Calculated properties

Ba2Be2UO6 [R-3m] by r2SCAN+U => effective valence band density of states (300 K) 2.1e+20 cm^-3, separation of the two highest valence bands in the VBM spin channel 0.29 eV, absolute energy difference between the majority- and minority-spin VBMs 2.69 eV
LiNpSeS [R3m, no. 160] by DFT (r2SCAN) => effective valence band density of states (300 K) 6.7e+19 cm^-3, separation of the two highest valence bands in the VBM spin channel 0.13 eV, absolute energy difference between the majority- and minority-spin VBMs 1.91 eV